Calculated properties

Nb2NiRuSn2 (I-42d), Sn vacancy | HSE06 | (2+/+) thermodynamic transition level above the valence band edge: 0.24 eV | (2+/+) thermodynamic transition level below the conduction band edge: 0.33 eV
Sr2CuWO6 (I4/m), (001) surface, ending in half a plane of Sr over O | r2SCAN | outward shift δz of outer Sr atoms with respect to mid-slab: -0.48 angstrom
LiLaBi2 (P4/nmm), (001) surface, ending in half a plane of Bi over La | r2SCAN+rVV10 | isotropic part of the surface stress tensor (positive for tension): 0.6 N/m
SrSnS3 (Pnma, no. 62), neutral S monovacancy (V(S)), S-rich growth conditions, 4c site at fractional coordinates (0.35, 0.25, 0.5) | r2SCAN | formation enthalpy: 1.93 eV
copper(I) phosphate (Cu3PO4) (P-3m1, no. 164), (10-12) facet, 2 Cu (out of Cu2O2) termination above O, 2 O (out of Cu2O2) and Cu | r2SCAN | work function φ: 5.04 eV
Hf0.5Cr0.5N (Fm-3m, no. 225), chemically disordered alloy | r2SCAN | heat of mixing: 69.6 meV per atom | enthalpic interaction parameter: 0.557 eV per shared site | net spin magnetization: 0.00 μB per atom | D_calc: 10.24 g/cc | deviation from Vegard's law, (V − V_Vegard)/V_Vegard: 3.0 %
SrRhIrGa2 (I-4m2, no. 119), (101) facet, Ga termination above Rh | r2SCAN | work function φ: 4.39 eV
Cr3PdN (P-4m2, no. 115), neutral N monovacancy (V(N)), under nitrogen-rich conditions | r2SCAN | formation enthalpy: 2.61 eV
Pt2TeS6 (P-31m, no. 162) | r2SCAN+rVV10 | Fermi-level density of states g(EF) in the presence of SOC: 0.06 per eV per atom
pectolite (NaCa2Si3O8(OH)), Na monovacancy (V(Na)) | r2SCAN with HSE06 band edges (remark: further charges may be stable) | (0/-) thermodynamic transition level above the valence band edge: 1.91 eV | (0/-) thermodynamic transition level below the conduction band edge: 4.85 eV
BaSi4O9 (P-6c2, no. 188), F-on-O substitution (F(O)), 6k site at (0.4, 0.26, 0.25) | HSE06 | (+/-) thermodynamic transition level above the valence band edge: 3.93 eV | (+/-) thermodynamic transition level below the conduction band edge: 2.25 eV
NaCu(SO4)F (C2/c, no. 15), (100) facet, O termination above O and NaCuSF, from the bulk band edges | HSE06 | VBM depth below vacuum: 8.66 eV
YFe4Al8 (I4/mmm, no. 139), (100) facet, Al termination above Al and 4 Fe and, on the other side, YAl4 termination above Al | r2SCAN | mean surface energy γ: 1.64 J/m2 | average of the principal surface stresses (mean of both faces, tension positive): 1.3 N/m
Ca4IrO6 (R-3c, no. 167), (11-20) facet, Ca2O2 termination above Ca | r2SCAN | Ir magnetic moment (topmost sites, within atomic spheres): 0.46 μB
Mg2Al2Se5 (P-3m1), Se on Al's site | r2SCAN+rVV10 with HSE06 band edges (remark: further charges may be stable) | (0/-) thermodynamic transition level above the valence band edge: 0.72 eV | (0/-) thermodynamic transition level below the conduction band edge: 1.42 eV | (-/3-) thermodynamic transition level above the valence band edge: 1.60 eV | (-/3-) thermodynamic transition level below the conduction band edge: 0.54 eV
LaRu2As2 (I4/mmm, no. 139), Mn at infinite dilution | r2SCAN (remark: it replaces Ru) | ΔH_sol at saturation: 0.91 eV | solute misfit volume: -1.2 Å³ per solute atom | impurity magnetic moment: 3.3 μB
P4ON6 (Pnnm, no. 58), Cl-on-O substitution (Cl(O)) | r2SCAN with HSE06 band edges | zero-phonon transition energy for electron capture by the q = 0 defect: 3.10 eV | E_rel (e⁻ capture at q = 0): 1.38 eV | avg. phonon energy (e⁻ capture at q = 0): 90 meV | lower limit on the Huang–Rhys factor for electron capture by a center of charge 0: 15.4 | classical electron capture barrier ΔEb (initial charge 0): 0.54 eV | photoluminescence peak energy for radiative recombination of a conduction-band electron with the defect in charge state 0: 1.72 eV
Y3Au3Sb4 (I-43d), Te on Sb's site, in the growth that favours it most | r2SCAN with HSE06 band edges (remark: further charges may be stable) | defect formation energy with EF halfway between the VBM and CBM: 0.60 eV
beta-Si3N4 (P63/m), P on Si's site | HSE06 (remark: shallow levels aren't counted) | maximum stable defect charge q: 1 e
Ba6SrZr(BO3)6 (R-3, no. 148), N-on-O substitution (N(O)), 18f (0.04, 0.15, 0.38), growth conditions giving the lowest defect formation energy | r2SCAN with HSE06 band edges | defect formation energy with EF halfway between the VBM and CBM: 1.57 eV
Heusler Co2TiSn, neutral Co monovacancy (V(Co)), under cobalt-rich conditions | r2SCAN | unrelaxed formation energy E_f: 1.02 eV | total magnetic moment change ΔM: -3 μB
chalcopyrite cadmium tin arsenide, As-on-Sn antisite defect (As(Sn)) | HSE06 | (+/0) thermodynamic transition level above the valence band edge: 0.28 eV | (+/0) thermodynamic transition level below the conduction band edge: 0.00 eV
L12 NiPt3, (111) facet, NiPt3 termination above NiPt3 | r2SCAN | Ni magnetic moment (topmost sites, within atomic spheres): 1.17 μB
MgS (R3m), interstitial Li | r2SCAN with HSE06 band edges | (+/0) thermodynamic transition level above the valence band edge: 4.43 eV | (+/0) thermodynamic transition level below the conduction band edge: 0.10 eV